Simulation summary

1. In2Al5Sb7 (space group I-4m2), Sn substituting for Al (site 3 of 3), 1 in 10: DFT-HSE06 calculated width of the largest electronic gap close to E_F 0.746 eV, calculated HOMO-LUMO gap 0.000 eV
2. ZrTiSiGe (space group Pm): DFT-PBEsol DOS near E_F (about ±0.2 eV) 0.355 states/eV per atom